Simulation summary

1. Mg5Co9As7 (space group P-6): PBEsol theoretical density 6.826 g/cc, ⟨d_NN⟩ 2.380 angstrom, a-axis length 9.453 angstrom, cell parameter along the c axis 3.698 angstrom, As-site bond length averaged over the 9 nearest neighbours 2.515 angstrom
2. Fe14CoNi (space group Cmmm), +1% biaxial strain in the (001) plane: EAM (force field) volume per atom 12 Å3/atom
3. Al2 Bi1 O6 Sc1 (space group I4̄2m), at 4 GPa: LAK average electron effective mass 0.34 m0
4. ThIrGa (space group P-62m): PBEsol N(E) within ~0.2 eV of E_F 0.598 states/eV per atom
5. ordered In₀.₅Ga₀.₅S, 2D sheet: HSE06@PBE calculated minimum vertical band gap 3.052 eV
6. CdCl2 (space group R-3m), +3% biaxial strain in the (0001) plane, other dimensions held: PBE+D3 energy difference ΔE with respect to the unstrained lattice 8.881 meV per atom, average in-plane stress (σ_xx + σ_yy)/2 (tensile > 0) 2.086 GPa
7. CaCo2B2O6 (space group I4cm): PBE+U volume per atom 11 Å3/atom
8. Ir1 Si4 Ti3 (space group Pm), under uniaxial strain of -2.25% in the [100] direction: LDA N(E) within ~0.2 eV of E_F 0.600 states/eV per atom, energy difference ΔE with respect to the unstrained lattice 5.553 meV per atom, longitudinal stress in uniaxial tension (+) or compression (−) -5.637 GPa
9. Cl3 Cs2 I3 Pb1 (space group R3m): rSCAN (remark: doubtful: it includes the strain energy of another functional's geometry) formation energy from the elements -1.3 eV atom⁻¹
10. O3 S3 Ti2 Y2 (space group P4̄m2): PBE N(E) within ~0.2 eV of E_F 0.511 states/eV per atom, degree of spin polarisation around E_F -12.30 %, maximum local spin moment 0.171 Bohr magnetons
11. Mo7 Ta1 (space group C2/m): MACE-MPA-0 (machine-learned potential) G_VRH 111.0 GPa, E_Hill 297.7 GPa, ν_VRH 0.341, longitudinal wave velocity of the polycrystalline aggregate 6.443 km/s, transverse sound velocity v_t of the polycrystalline aggregate 3.169 km/s, Debye temperature from elastic constants 420.4 K
12. MoVS4 (space group P-6m2), +0.5% biaxial strain in the (0001) plane: PBEsol magnetization M 0.1 μB per atom
13. wurtzite magnesia: SCAN lowest zone-center optical phonon frequency (negative if imaginary) 199.5 cm⁻¹
14. Cu1 Hf2 Ni1 (space group Amm2), biaxial ε_∥ = +0.5%, (001) plane: PBEsol calculated energy band gap 0.0 eV
15. As1 Ga1 In1 N1 (space group R3m), under uniaxial strain of +1.5% in the [112̄0] direction: PBEsol cell parameter along the c axis 19.71 angstrom, theoretical density 6.033 g/cc, ⟨d_NN⟩ 2.231 angstrom, shortest In nearest-neighbour distance 2.165 angstrom, longest In bond length in the first coordination shell 2.165 angstrom, average transverse strain -0.391 %
16. Ge5 Si7 (space group Cm): PBEsol volume per atom 21 Å3/atom
17. ordered Sr₀.₅Ca₀.₅Al₂Si₂ (space group P2/m): MACE-MPA-0 (machine-learned potential) lowest zone-center optical phonon frequency (negative if imaginary) 109.2 cm⁻¹
18. SnSiC2 (space group Pmm2): LDA (remark: doubtful: the k-mesh, or the interpolation on it, may be too coarse) N(E) within ~0.2 eV of E_F 0.338 states/eV per atom
19. Mn1 O1 S1 Zn1 (space group P3m1), under uniaxial strain of -1.5% in the [0001] direction: SevenNet-l3i5 (machine-learned potential) volume per atom 17 Å3/atom
20. Ge1 Hf1 O8 Si2 (space group Cmm2): SevenNet-0+D3(BJ) (machine-learned potential) (remark: without LO-TO splitting) maximum zone-center phonon frequency (no LO-TO splitting) 895 cm⁻¹
21. Au3 Cu1 Sn4 (space group C2/m), biaxial ε_∥ = +1%, (001) plane: optB88-vdW N(E) within ~0.2 eV of E_F 0.359 states/eV per atom, energy difference ΔE with respect to the unstrained lattice 1.380 meV per atom, average in-plane stress (σ_xx + σ_yy)/2 (tensile > 0) 0.862 GPa
22. ordered In₀.₅Al₀.₅As₀.₇₅P₀.₂₅ (space group R3m): PBEsol volume per atom 25 Å3/atom
23. monoclinic indium(II) selenide: PBEsol+D3(BJ) m_h* (harmonic average over directions) 0.269 m0; vs experiment: InSe (hexagonal): hole mass 0.5 m_e (in the basal plane)
24. trigonal K₁.₅Na₀.₅CrO₄, under uniaxial strain of +1% in the [0001] direction: LDA calculated minimum vertical band gap 2.913 eV
25. GeSi5 (space group Pm): GFN1-xTB (tight binding) (remark: doubtful: the gap is so narrow that the bands may be inverted) average electron effective mass 0.33 m0
26. Au1 In1 Sb2 (space group R3m), with the lattice vectors of InGaSb₂: PBE N(E) within ~0.2 eV of E_F 0.665 states/eV per atom, average Fermi velocity 5.695 10⁵ m/s
27. ordered Sc₀.₈Al₀.₂N (space group R3̄m): PBE (remark: doubtful: it includes the strain energy of another functional's geometry) formation energy from the elements -1.8 eV atom⁻¹
28. K1 La1 O6 Ti2 (space group P4/mmm): TPSS (remark: doubtful) m_h* (harmonic average over directions) 1.367 m0
29. Lu1 O7 Si2 Y1 (space group C2): PBE calculated minimum vertical band gap 4.862 eV
30. Fe2 Mn1 Ni1 (space group C2/m), biaxial ε_∥ = +1%, (001) plane: PET-OMat-S (machine-learned potential) volume per atom 11 Å3/atom
31. cubic BZO, under uniaxial strain of -2.4% in the [001] direction: rigid-ion Morse (force field) energy difference ΔE with respect to the unstrained lattice 10.20 meV per atom, longitudinal stress in uniaxial tension (+) or compression (−) -9.623 GPa
32. 4H-tin(IV) sulfide (space group P6₃mc): optB88-vdW (remark: doubtful: it includes the strain energy of another functional's geometry) formation energy from the elements -0.5 eV atom⁻¹; vs experiment: SnS2 (berndtite, P-3m1): formation enthalpy -40 kcal/mol